DFT results

formula; space group; case; functional; result
orthorhombic LaAsTe; Pnma; -; HSE06; computed smallest direct band-gap energy E_g,dir 0.46 eV
Sr2CuO2Cl; R-3m; -; r2SCAN; "rigidity modulus 21 GPa; tensile modulus 55 GPa"
tetragonal Pt2ZnGa; P4/mmm; -; r2SCAN+rVV10; mean atomic volume 14.2 Å³ per atom
Nb2SbS2; P21/m; -; G0W0 from r2SCAN; "excited-electron lifetime at 2 eV from one-shot GW 5.4 fs; inelastic mean free path of electrons at 2 eV from one-shot GW 1.4 nm; inelastic mean free path of electrons at 5 eV from one-shot GW 0.5 nm; G0W0 hole lifetime at 2 eV 5.2 fs; hole λ_inel (2 eV, G₀W₀) 1.4 nm"
monoclinic LiNb13O33; C2/m; -; r2SCANh; computed E_g 3.07 eV
monoclinic Sr2LuPaO6 (001) surface; P21/c; -; r2SCAN; γ_surf 1.08 J/m2
GdVB4; Pbam; -; r2SCAN; E_form -0.73 eV atom⁻¹
cubic Nb3Al2C (210) surface; P4132; -; r2SCAN; vacuum work function 4.03 eV
monoclinic SbTeS3; P21/m; -; r2SCAN+rVV10; mean atomic volume 25.1 Å³ per atom
tetragonal NbTcAl; P4/nmm; -; r2SCAN; E_form -0.48 eV atom⁻¹
tetragonal Hf2PdSb3; P-4m2; gap: HSE06, wavelength: 248, period: 100, width: 30, height: 150; PBEsol, with independent particles; "optical constant n of the film at a wavelength of 248 nm 2.03; thin-film extinction coefficient (k) at λ = 248 nm 2.94"
monoclinic RaCuZnF7; P21/c; -; r2SCAN+U; total magnetic moment per atom 0.00 μB/atom